DFT results

formula & system & method & remark & result \\
\hline
amorphous In-Zn oxide (In:Zn = 1:2) & O atom (neighbours Zn at 1.87 Å (which has 4 O), Zn at 2.06 Å (4 O), In at 2.17 Å (6 O), Zn at 2.18 Å (4 O); 2.55 Å from the defect) at interstitial H (charge -1; as H on metal; nearest metals Zn at 1.6 Å, Zn at 1.7 Å, In at 2.8 Å, Zn at 2.8 Å and Zn at 3.3 Å) & DFT (r2SCAN) & such values missed their lab check; a learned potential made the glass; usually not the lowest form at this charge & quadrupole coupling C_Q of ¹⁷O 4.79 MHz; field-gradient asymmetry η 0.62 \\
a-In–Ga–Zn–O with cation ratio In:Ga:Zn = 1:2:1 & O atom (bonded to 1 In and 2 Ga; 3.41 Å from the defect) at interstitial H (charge -1; as a hydroxyl; nearest metals Zn at 2.3 Å, Zn at 2.4 Å, Ga at 2.6 Å, Zn at 2.8 Å and Ga at 3.1 Å) & LAK on r2SCAN geometries & such values missed their lab check; a learned potential made the glass; metals trap two of the electrons, and in HSE06 such forms are almost never as stable as charge +1 & quadrupole coupling C_Q of ¹⁷O 5.64 MHz \\
amorphous In-Ga-Zn oxide (In:Ga:Zn = 2:3:1) & O atom (bonded to 2 Ga; 3.94 Å from the defect) at interstitial H (charge +1; as a hydroxyl; nearest metals Zn at 2.3 Å, Zn at 2.4 Å, Ga at 2.4 Å, Ga at 2.5 Å and In at 3.0 Å) & DFT (r2SCAN) & such values missed their lab check; a learned potential made the glass & quadrupole coupling C_Q of ¹⁷O -4.65 MHz; field-gradient asymmetry η 0.65 \\
amorphous In-Ga-Zn oxide (In:Ga:Zn = 1:1:4) & O atom (bonded to 1 In and 3 Zn; 3.42 Å from the defect) at interstitial H (charge -1; as a hydroxyl; nearest metals Zn at 2.5 Å, Zn at 2.5 Å, Zn at 2.5 Å, Zn at 2.8 Å and Ga at 3.2 Å) & DFT (r2SCAN) & such values missed their lab check; a learned potential made the glass; it may ionize in a larger cell; metals trap two of the electrons, and in HSE06 such forms are almost never as stable as charge +1 & quadrupole coupling C_Q of ¹⁷O -2.03 MHz; field-gradient asymmetry η 0.72 \\
amorphous In-Ga-Zn oxide (In:Ga:Zn = 1:1:2) & O atom (bonded to 1 In, 1 Ga and 2 Zn; 3.22 Å from the defect) at an O vacancy holding two H (charge +2; as one H on metal and a hydroxyl; the missing O was bonded to 2 In and 2 Zn; nearest metals Zn at 1.9 Å, In at 2.2 Å, In at 2.5 Å, Zn at 2.6 Å and Ga at 3.3 Å) & HSE06 on r2SCAN geometries & such values missed their lab check; a learned potential made the glass & quadrupole coupling C_Q of ¹⁷O 2.04 MHz \\
a-In–Ga–Zn–O with cation ratio In:Ga:Zn = 3:2:1 & O atom (bonded to 3 In; 3.78 Å from the defect) at an O vacancy holding two H (charge +2; as one H on metal and a hydroxyl; the missing O was bonded to 2 In, 1 Ga and 1 Zn; nearest metals Zn at 1.8 Å, Ga at 1.9 Å, In at 2.8 Å, In at 2.8 Å and In at 3.2 Å) & LAK on r2SCAN geometries & such values missed their lab check; a learned potential made the glass & quadrupole coupling C_Q of ¹⁷O 4.68 MHz \\
a-In–Ga–Zn–O with cation ratio In:Ga:Zn = 2:1:2 & O atom (bonded to 1 In and 2 Zn; to 1 In and 3 Zn without the defect; 1.89 Å from the defect) at an O vacancy (charge +2; the missing O was bonded to 3 In and 1 Zn; nearest metals Zn at 2.0 Å, In at 2.2 Å, In at 2.6 Å, Zn at 2.8 Å and In at 3.2 Å) & DFT (r2SCAN) & such values missed their lab check; a learned potential made the glass & quadrupole coupling C_Q of ¹⁷O 4.98 MHz; field-gradient asymmetry η 0.58 \\
amorphous Ga-Zn oxide (Ga:Zn = 5:1) & O atom (bonded to 2 Ga and 1 Zn at 1.82 to 2.00 Å) (the higher in coupling of 2 such), defect-free, quenched sample 8 & LAK on r2SCAN geometries & such values missed their lab check; a learned potential made the glass & quadrupole coupling C_Q of ¹⁷O 5.39 MHz \\
amorphous InGaO_x (In/Ga = 1/5) & O atom (bonded to 3 Ga; 3.84 Å from the defect) at an O vacancy holding one H (charge +1; as H on metal; the missing O was bonded to 1 In and 2 Ga; nearest metals Ga at 1.7 Å, In at 2.1 Å, Ga at 2.3 Å, Ga at 3.2 Å and Ga at 3.4 Å) & DFT (r2SCAN) & such values missed their lab check; a learned potential made the glass & quadrupole coupling C_Q of ¹⁷O 6.70 MHz; field-gradient asymmetry η 0.26 \\
amorphous In-Ga oxide (In:Ga = 2:1) & O atom (bonded to 1 In and 2 Ga; 2.93 Å from the defect) at an O vacancy (charge 0; the missing O was bonded to 1 In and 2 Ga; nearest metals Ga at 1.5 Å, In at 2.1 Å, Ga at 2.1 Å, In at 3.0 Å and In at 3.5 Å) & DFT (r2SCAN) & such values missed their lab check; a learned potential made the glass & quadrupole coupling C_Q of ¹⁷O 5.95 MHz; field-gradient asymmetry η 0.49 \\
amorphous InGaO_x (In/Ga = 1/1) & O atom (bonded to 2 In and 2 Ga at 1.93 to 2.39 Å), defect-free, quenched sample 6 & r2SCAN with semicore states & such values missed their lab check; a learned potential made the glass & quadrupole coupling C_Q of ¹⁷O -2.93 MHz \\
amorphous GaZnO_x (Ga/Zn = 1/1) & O atom (bonded to 2 Ga and 2 Zn; to 1 Ga and 2 Zn without the defect; 2.84 Å from the defect) at an O vacancy holding one H (charge +1; as H on metal; the missing O was bonded to 3 Ga; nearest metals Ga at 1.9 Å, Ga at 2.4 Å, Ga at 2.8 Å, Zn at 2.9 Å and Zn at 3.4 Å) & LAK on r2SCAN geometries & such values missed their lab check; a learned potential made the glass; the sign means little, as η is near 1 & quadrupole coupling C_Q of ¹⁷O -1.25 MHz \\
amorphous In-Ga-Zn oxide (In:Ga:Zn = 5:1:6) & O atom (bonded to 1 Ga and 3 Zn; 2.75 Å from the defect) at interstitial H (charge -1; as H on metal; nearest metals In at 1.8 Å, Ga at 2.2 Å, Zn at 2.6 Å, Zn at 2.7 Å and Ga at 2.9 Å) & HSE06 on r2SCAN geometries & such values missed their lab check; a learned potential made the glass; usually not the lowest form at this charge & quadrupole coupling C_Q of ¹⁷O -2.39 MHz \\
amorphous InGaO_x (In/Ga = 1/2) & O atom (bonded to 2 In and 1 Ga at 2.00 to 2.10 Å), defect-free, quenched sample 6 & LAK on r2SCAN geometries & such values missed their lab check; a learned potential made the glass & quadrupole coupling C_Q of ¹⁷O -3.59 MHz \\
amorphous InZnO_x (In/Zn = 2/1) & O atom (bonded to 1 In and 3 Zn at 2.00 to 2.09 Å), defect-free, quenched sample 7 & LAK on r2SCAN geometries & such values missed their lab check; a learned potential made the glass & quadrupole coupling C_Q of ¹⁷O 4.01 MHz \\
a-In–Ga–Zn–O with cation ratio In:Ga:Zn = 10:1:1 & O atom (of a hydroxyl; neighbours In at 2.10 Å (which has 6 O), In at 2.26 Å (6 O), In at 2.32 Å (5 O); H at 0.975 Å; 0.98 Å from the defect) at two interstitial H from a split H2 (charge 0; as one H on metal and a hydroxyl; the metals nearest to either H are In at 1.9 Å, In at 2.0 Å, In at 2.5 Å, In at 2.6 Å and In at 2.7 Å) & LAK on r2SCAN geometries & such values missed their lab check; a learned potential made the glass & quadrupole coupling C_Q of ¹⁷O -5.78 MHz; field-gradient asymmetry η 0.14 \\
a-In–Ga–Zn–O with cation ratio In:Ga:Zn = 2:1:3 & O atom (bonded to 1 In and 3 Zn; 3.44 Å from the defect) at an O vacancy holding one H (charge -1; as H on metal; the missing O was bonded to 2 In and 2 Zn; nearest metals Zn at 1.7 Å, In at 1.8 Å, Zn at 2.0 Å, In at 2.4 Å and In at 3.5 Å) & HSE06 on r2SCAN geometries & such values missed their lab check; a learned potential made the glass; it may ionize in a larger cell; metals trap two of the electrons, and in HSE06 such forms are almost never as stable as charge +1 & quadrupole coupling C_Q of ¹⁷O -2.73 MHz \\
amorphous GaZnO_x (Ga/Zn = 2/1) & O atom (bonded to 1 Ga and 2 Zn; 2.57 Å from the defect) at an O vacancy holding two H (charge 0; as two H on metals; the missing O was bonded to 2 Ga and 1 Zn; nearest metals Ga at 1.7 Å, Zn at 1.8 Å, Ga at 2.1 Å, Ga at 3.0 Å and Ga at 3.3 Å) & LAK on r2SCAN geometries & such values missed their lab check; a learned potential made the glass & quadrupole coupling C_Q of ¹⁷O -4.23 MHz \\
amorphous InZnO_x (In/Zn = 1/5) & O atom (bonded to 4 Zn; 2.80 Å from the defect) at an O vacancy holding two H (charge +2; as one H on metal and a hydroxyl; the missing O was bonded to 2 In and 2 Zn; nearest metals Zn at 1.9 Å, Zn at 1.9 Å, In at 2.6 Å, In at 2.9 Å and Zn at 3.3 Å) & HSE06 on r2SCAN geometries & such values missed their lab check; a learned potential made the glass & quadrupole coupling C_Q of ¹⁷O 3.13 MHz \\
a-In–Ga–Zn–O with cation ratio In:Ga:Zn = 1:3:2 & O atom (bonded to 1 In and 2 Ga; 3.74 Å from the defect) (the higher in coupling of 2 such) at interstitial H (charge +1; as a hydroxyl; nearest metals Ga at 2.4 Å, In at 2.5 Å, In at 2.5 Å, Zn at 2.7 Å and Ga at 2.9 Å) & HSE06 on r2SCAN geometries & such values missed their lab check; a learned potential made the glass & quadrupole coupling C_Q of ¹⁷O 6.05 MHz \\
amorphous In-Ga-Zn oxide (In:Ga:Zn = 4:1:1) & O atom (bonded to 3 In and 1 Zn; 2.56 Å from the defect) at an O vacancy with one H 4.1 Å away (charge -1; as H on metal; the missing O was bonded to 3 In and 1 Ga; the metals nearest to the vacant site are In at 1.6 Å, In at 1.7 Å, In at 2.5 Å, In at 3.3 Å and In at 3.4 Å) & HSE06 on r2SCAN geometries & such values missed their lab check; a learned potential made the glass; it may ionize in a larger cell; metals trap two of the electrons, and in HSE06 such forms are almost never as stable as charge +1 & quadrupole coupling C_Q of ¹⁷O -4.40 MHz \\
amorphous InGaO_x (In/Ga = 3/1) & O atom (bonded to 3 In and 1 Ga at 2.10 to 2.21 Å) (the higher in coupling of 2 such), defect-free, quenched sample 8 & r2SCAN with semicore states & such values missed their lab check; a learned potential made the glass & quadrupole coupling C_Q of ¹⁷O 1.93 MHz \\
amorphous GaZnO_x (Ga/Zn = 1/2) & O atom (bonded to 4 Zn; 3.20 Å from the defect) at interstitial H (charge -1; as H on metal; nearest metals Zn at 1.6 Å, Zn at 1.7 Å, Ga at 2.7 Å, Zn at 3.0 Å and Ga at 3.5 Å) & LAK on r2SCAN geometries & such values missed their lab check; a learned potential made the glass; usually not the lowest form at this charge; includes a lasting rearrangement of the glass & quadrupole coupling C_Q of ¹⁷O -1.14 MHz \\
amorphous In-Ga-Zn oxide (In:Ga:Zn = 3:1:1) & O atom (bonded to 2 In and 1 Ga; 3.66 Å from the defect) at an O vacancy (charge +2; the missing O was bonded to 2 In and 1 Ga; nearest metals Ga at 2.1 Å, In at 2.2 Å, In at 2.3 Å, In at 3.1 Å and Zn at 3.4 Å) & DFT (r2SCAN) & such values missed their lab check; a learned potential made the glass & quadrupole coupling C_Q of ¹⁷O 6.30 MHz; field-gradient asymmetry η 0.59 \\
a-In–Ga–Zn–O with cation ratio In:Ga:Zn = 1:4:1 & O atom (bonded to 3 Ga; 3.43 Å from the defect) at interstitial H (charge +1; as a hydroxyl; nearest metals Ga at 2.4 Å, Ga at 2.4 Å, Ga at 2.8 Å, Zn at 3.0 Å and Ga at 3.1 Å) & DFT (r2SCAN) & such values missed their lab check; a learned potential made the glass & quadrupole coupling C_Q of ¹⁷O 6.17 MHz; field-gradient asymmetry η 0.17 \\
amorphous InGaZnO4 of low density (5.24 g/cm³) & O atom (bonded to 1 In and 2 Ga; 3.28 Å from the defect) at an O vacancy with one H 2.3 Å away (charge +1; as H on metal; the missing O was bonded to 1 In, 1 Ga and 1 Zn; the metals nearest to the vacant site are In at 2.1 Å, Zn at 2.4 Å, Ga at 3.3 Å, In at 3.5 Å and Zn at 3.7 Å) & DFT (r2SCAN) & such values missed their lab check; a learned potential made the glass; includes a lasting rearrangement of the glass & quadrupole coupling C_Q of ¹⁷O 6.05 MHz; field-gradient asymmetry η 0.28 \\
a-In–Ga–Zn–O with cation ratio In:Ga:Zn = 3:1:2 & O atom (bonded to 1 In, 1 Ga and 1 Zn; 3.88 Å from the defect) at interstitial H (charge -1; as H on metal; nearest metals In at 1.9 Å, In at 2.0 Å, Zn at 2.3 Å, Zn at 2.8 Å and In at 3.2 Å) & DFT (r2SCAN) & such values missed their lab check; a learned potential made the glass; usually not the lowest form at this charge & quadrupole coupling C_Q of ¹⁷O 4.27 MHz; field-gradient asymmetry η 0.38 \\
amorphous In2O3 & O atom (bonded to 4 In; 3.04 Å from the defect) at an O vacancy holding one H (charge +1; as H on metal; the missing O was bonded to 4 In; nearest metals In at 2.1 Å, In at 2.1 Å, In at 2.4 Å, In at 2.5 Å and In at 3.5 Å) & LAK on r2SCAN geometries & such values missed their lab check; a learned potential made the glass & quadrupole coupling C_Q of ¹⁷O 1.22 MHz \\
amorphous GaZnO_x (Ga/Zn = 1/5) & O atom (bonded to 4 Zn; 3.24 Å from the defect) at interstitial H (charge -1; as H on metal; nearest metals Zn at 1.6 Å, Zn at 1.8 Å, Zn at 3.0 Å, Zn at 3.0 Å and Zn at 3.2 Å) & DFT (r2SCAN) & such values missed their lab check; a learned potential made the glass; usually not the lowest form at this charge & quadrupole coupling C_Q of ¹⁷O -2.31 MHz; field-gradient asymmetry η 0.66 \\
a-In–Ga–Zn–O with cation ratio In:Ga:Zn = 1:3:6 & O atom (bonded to 1 In, 1 Ga and 2 Zn; 2.79 Å from the defect) at interstitial H (charge -1; as H on metal; nearest metals In at 1.8 Å, Zn at 1.9 Å, Zn at 2.5 Å, Zn at 3.0 Å and Zn at 3.0 Å) & DFT (r2SCAN) & such values missed their lab check; a learned potential made the glass; usually not the lowest form at this charge & quadrupole coupling C_Q of ¹⁷O 3.37 MHz; field-gradient asymmetry η 0.51 \\